{"compound": "protonolysis reaction TaCl5(g) + CH3CH2OH(g) → Ta(CH3CH2O)Cl4(g) + HCl(g)", "method": "ωB97X-D3(BJ)", "length of the newly formed Ta–O bond in the first product [Å]": 1.82, "Mayer bond order of the first product's new tantalum–oxygen bond": 1.31, "charge on Ta in the first product from Hirshfeld population analysis [e]": 0.67, "H–Cl internuclear separation for the new bond in the second-listed product [Å]": 1.28, "MBO of the newly formed H–Cl bond in product 2": 0.99}
{"compound": "vapor-phase ligand metathesis of TaH2(CH3O)3 with AlH3 giving TaH3(CH3O)2 and AlH2(CH3O)", "method": "ωB97X-D3(BJ)", "reacting Ta-O bond length in reactant 1 [Å]": 1.88, "Mayer bond order (MBO) of the reactive Ta–O bond in the first reactant": 1.15, "Hirshfeld atomic charge on tantalum in reactant 1 [e]": 0.70, "internuclear distance of the reacting Al–H bond in the second reactant [Å]": 1.59, "Mayer bond order of the reacting Al-H bond in the second reactant": 0.95, "Hirshfeld charge on Al in the second reactant [e]": 0.49}
{"compound": "intermediate IM2 in the attack of HF on TaO(OH)2-OTaO(OH)2 (a molecular model of Ta2O5) leading to Ta–O cleavage in water", "system": "4 further explicit waters, etchant at 1 mol/L, a path on which the metal first binds the new group; at this point: with the bond whole and a new group other than water on the metal", "method": "B3LYP-D4/C-PCM", "internuclear distance of the scissile Ta–O bond to the leaving group [Å]": 2.170, "Ta-F bond length (entering group) [Å]": 1.987, "angle between the newly bound group and the leaving group at the reaction center [°]": 83}
{"compound": "the fourth transition state in the aqueous cleavage of the Ta-O bond of TaO(OH)2-OTaO(OH)2 (a cluster model of Ta2O5) by H3PO4", "system": "6 further explicit waters, etchant at 1 mol/L, a path on which the metal first binds the new group; at this point: Ta-O breaks", "method": "B3LYP-D4/C-PCM", "internuclear distance of the scissile Ta–O bond to the leaving group [Å]": 2.884, "magnitude of the unstable-mode frequency [1/cm]": 47}
{"compound": "the transition state of the gas-phase protolysis TaH(CH3O)4 + H2 → TaH2(CH3O)3 + CH3OH", "system": "singlet path", "method": "ωB97X-D3(BJ)", "length of the Ta-O bond being cleaved [Å]": 2.16, "Ta–O Mayer BO (bond being broken)": 0.49, "scissile H–H bond length [Å]": 1.03, "Mayer bond order of the breaking H-H bond": 0.40, "incipient Ta–H bond distance [Å]": 2.00, "BO_Mayer(Ta–H) of the forming bond": 0.54}